First-principles data

SevenNet-l3i5 (machine-learned potential) gives the PbFCl(11-20) surface (P6_3/mmc, No. 194) (6.4 Å thick film) a surface energy of 0.28 J/m².